Calculated properties

Compound & Symmetry & Case & Theory & Remark & Result \\
\hline
Σ3 (22$\bar{1}$)/(001)[1$\bar{1}$0] asymmetric tilt GB in B1-HfN & - & - & RPBE & not checked against measurements; a lower structure may exist & specific grain boundary energy 1.149 J/m2 \\
transition state of the gas-phase abstraction reaction between PtCl2(CO)2 and SiH3 to give PtCl(CO)2 and SiH3Cl & - & doublet path & ωB97X-D3(BJ) & - & length of the breaking Pt–Cl bond 2.48 Å; order of the breaking platinum-chlorine bond from Mayer analysis 0.52; length of the forming Si–Cl bond 2.62 Å; Mayer bond order (MBO) of the Si–Cl bond being formed 0.35 \\
polar orthorhombic ZrO$_{2}$ (space group 29) with cation-site Gd at 6.25% and compensating O vacancies on 1.56% of the O sublattice & - & epitaxially strained to the (001) plane of the polar phase at -3% biaxial strain, in its own lowest-energy orientation, single Zr$_{30}$Gd$_{2}$O$_{63}$ SQS & r2SCAN+rVV10 & not checked against measurements & relative energy with respect to the ferroelectric Pca2_1 film -58.1 meV per formula unit \\
O-site vacancy in 1:1 In:Ga amorphous oxide (cation atomic ratio) & - & 180-atom supercell, sample 2, E$_{F}$ at the CBM, referenced to ½O$_{2}$ & DD-PBE0 & a learned potential made the glass; not checked against measurements; corrected for the glass's own relaxation & ΔE$_{f}$(min) + ΔE$_{m}$(long-range) for charge state +2 4.22 eV \\
HCl(ads) → Cl(ads) + H(ads) on Rh(111) at 6.0 nm⁻² N precoverage & - & cell cross-section 1.01 nm^2 & rev-vdW-DF2 & this method missed its lab check on clean surfaces' barriers; the layer has a lower arrangement that the search missed; the layer rearranges into a lower form than its reference & activation energy from the adsorbed reactant 0.07 eV \\
Si2N2O & Cmc21 & vacancy of O next to a vacancy of O, charge +2, atom: N with 3 Si at 1.65 to 1.77 Å, 2.7 Å from the defect & HSE06 ΔSCF on r2SCAN geometries & such values missed their lab check & N 1s core-electron binding energy shift (ΔCEBE) relative to the pristine lattice 2.04 eV \\
W & Pm$\bar{3}$n & solute Al atoms & PBEsol on r2SCAN geometries & the same calculation in r2SCAN missed its lab check on differences between solutes & Q$_{vac}$ (equilibrium, from the most stable site) 6.40 eV \\
the reaction cyclo[CCCH2CHCHCHCHCH]* → cyclo[CCCH2CCHCHCHCH]* + H* on Al/Ir-terminated IrAl(110) & - & - & rev-vdW-DF2 & not checked against measurements & Δ$_{r}$E for separately adsorbed species 0.73 eV \\